Simulation summary

* LaRhGa<sub>6</sub> in P4/mmm: r2SCAN density 7.32 g/cm³, energy above competing phases -1 meV/atom, cohesive energy 3.90 eV/atom, states at Fermi level 0.31 per eV per atom
* YAl7N8 in Cm: r2SCAN density 3.59 g/cm³, energy above competing phases 154 meV/atom, cohesive energy 5.75 eV/atom
* SrSn<sub>3</sub>Se<sub>4</sub> in Pm-3m: r2SCAN+rVV10 density 5.68 g/cm³, energy above competing phases 38 meV/atom, cohesive energy 3.81 eV/atom, states at Fermi level 0.01 per eV per atom
* BaPr<sub>2</sub>NiO<sub>5</sub> in Immm: r2SCAN+U density 6.79 g/cm³, energy above competing phases -20 meV/atom